DFT results

r2SCAN predicts that an In atom (bonded to 6 O; 3.38 Å from the defect) at interstitial H (charge +1; as a hydroxyl; nearest metals Ga at 2.3 Å, In at 2.4 Å, Ga at 2.6 Å, In at 3.0 Å and In at 3.4 Å) in amorphous In-Ga oxide (In:Ga = 2:1) (remark: such values missed their lab check, which had only other elements; a learned potential made the glass) has a quadrupole coupling C_Q of ¹¹⁵In of 339 MHz and a field-gradient asymmetry η of 0.31.

LAK on r2SCAN geometries predicts that an In atom (bonded to 6 O at 2.13 to 2.30 Å) in amorphous In-Zn oxide (In:Zn = 5:1) (defect-free, quenched sample 5) (remark: such values missed their lab check, which had only other elements; a learned potential made the glass) has a quadrupole coupling C_Q of ¹¹⁵In of 142 MHz.

HSE06 on r2SCAN geometries predicts that an In atom (bonded to 5 O; 2.85 Å from the defect) at interstitial H (charge +1; as a hydroxyl; nearest metals In at 2.5 Å, Zn at 2.5 Å, Zn at 2.8 Å, In at 2.9 Å and In at 3.0 Å) in amorphous multicomponent oxide with In, Ga and Zn cations in a mole ratio of 3:2:1 (remark: such values missed their lab check, which had only other elements; a learned potential made the glass) has a quadrupole coupling C_Q of ¹¹⁵In of -345 MHz.

LAK on r2SCAN geometries gives an In atom (bonded to 6 O; 3.07 Å from the defect) at an O vacancy holding two H (charge +2; as one H on metal and a hydroxyl; the missing O was bonded to 3 In and 1 Ga; nearest metals In at 2.1 Å, Ga at 2.2 Å, In at 2.2 Å, In at 2.5 Å and In at 3.4 Å) in amorphous In-Ga-O with In:Ga = 3:1 (remark: such values missed their lab check, which had only other elements; a learned potential made the glass) a quadrupole coupling C_Q of ¹¹⁵In of -189 MHz.

r2SCAN predicts that an In atom (bonded to 5 O; 2.54 Å from the defect) at interstitial H (charge -1; as a hydroxyl; nearest metals In at 2.5 Å, In at 2.6 Å, In at 2.8 Å, In at 2.8 Å and In at 3.0 Å) in non-crystalline In₂O₃ (remark: such values missed their lab check, which had only other elements; a learned potential made the glass; it may ionize in a larger cell; metals trap two of the electrons, and in HSE06 such forms are almost never as stable as charge +1; includes a lasting rearrangement of the glass) has a quadrupole coupling C_Q of ¹¹⁵In of -231 MHz and a field-gradient asymmetry η of 0.68.

LAK on r2SCAN geometries predicts that an In atom (bonded to 6 O; 2.66 Å from the defect) at interstitial H (charge +1; as a hydroxyl; nearest metals Ga at 2.6 Å, In at 2.7 Å, In at 2.7 Å, Zn at 3.2 Å and Ga at 3.2 Å) in amorphous multicomponent oxide with In, Ga and Zn cations in a mole ratio of 2:3:1 (remark: such values missed their lab check, which had only other elements; a learned potential made the glass; includes a lasting rearrangement of the glass) has a quadrupole coupling C_Q of ¹¹⁵In of 118 MHz.

LAK on r2SCAN geometries predicts that an In atom (bonded to 6 O; 3.70 Å from the defect) at an O vacancy (charge 0; the missing O was bonded to 2 In and 1 Zn; nearest metals In at 1.5 Å, In at 1.9 Å, Zn at 2.1 Å, Zn at 3.6 Å and In at 3.6 Å) in amorphous In-Zn oxide (In:Zn = 2:1) (remark: such values missed their lab check, which had only other elements; a learned potential made the glass; includes a lasting rearrangement of the glass) has a quadrupole coupling C_Q of ¹¹⁵In of 254 MHz.

r2SCAN predicts that an In atom (bonded to 6 O; 3.84 Å from the defect) at an O vacancy holding one H (charge +1; as H on metal; the missing O was bonded to 3 In and 1 Zn; nearest metals In at 2.2 Å, In at 2.3 Å, Zn at 2.7 Å, In at 2.7 Å and Zn at 3.6 Å) in amorphous In-Ga-Zn oxide (In:Ga:Zn = 10:1:1) (remark: such values missed their lab check, which had only other elements; a learned potential made the glass) has a quadrupole coupling C_Q of ¹¹⁵In of -134 MHz and a field-gradient asymmetry η of 0.58.

LAK on r2SCAN geometries gives an In atom (bonded to 4 O and 1 H; to 5 O without the defect; 1.82 Å from the defect) at an O vacancy holding one H (charge +1; as H on metal; the missing O was bonded to 1 In and 2 Zn; nearest metals Zn at 1.8 Å, In at 2.1 Å, Zn at 2.4 Å, Zn at 3.4 Å and Zn at 3.5 Å) in amorphous In-Zn-O with In:Zn = 1:1 (remark: such values missed their lab check, which had only other elements; a learned potential made the glass; the structure isn't a minimum in HSE06) a quadrupole coupling C_Q of ¹¹⁵In of 276 MHz.

r2SCAN with semicore states predicts that an In atom (bonded to 4 O at 2.03 to 2.20 Å) in amorphous In-Ga-O with In:Ga = 1:1 (pristine structure from quench run 6) (remark: such values missed their lab check, which had only other elements; a learned potential made the glass; the sign means little, as η is near 1) has a quadrupole coupling C_Q of ¹¹⁵In of 217 MHz.

HSE06 on r2SCAN geometries predicts that an In atom (bonded to 6 O; 2.53 Å from the defect) at interstitial H (charge -1; as a hydroxyl; nearest metals In at 2.5 Å, In at 2.6 Å, In at 2.8 Å, In at 2.9 Å and In at 3.3 Å) in amorphous In-Zn oxide (In:Zn = 1:2) (remark: such values missed their lab check, which had only other elements; a learned potential made the glass; metals trap two of the electrons, and in HSE06 such forms are almost never as stable as charge +1; includes a lasting rearrangement of the glass) has a quadrupole coupling C_Q of ¹¹⁵In of 239 MHz.